Computed values

formula, case, method, remark, Bader charge of Hf (ground state) [e], "Bader charge of Hf (with the core hole, counting its charge) [e]"
"hydroxylated monoclinic HfO2(-111), with 2.3 terminal OH, 2.3 bridging OH and 2.3 H2O per nm²", "surface Hf atom (bonded to 6 O, and to O of the adsorbate; 1.9 Å below the adsorbate-free surface's top heavy atom) beside reacted HCOOH (split into CHO2 (on Hf) and H (on O)), coverage 0.76 per nm²", r²SCAN on r²SCAN+rVV10 geometries, other products may be lower, 2.67, 2.83